First-principles data

| Crystal | Space group | Functional | Calculated DD-RSH-CAM direct–fundamental gap difference E_g,dir − E_g [eV] |
|---|---|---|---|
| GaNaP | C2/m | DD-RSH-CAM with spin-orbit coupling | 0.36 |